Calculated properties

With HSE06, we obtain for silver in an interstitial position (Ag_i) in C-type scandium oxide (remark: the guest may have taken a host atom's site) an Ag–O nearest-neighbour bond length for charge -1 of 2.21 Å.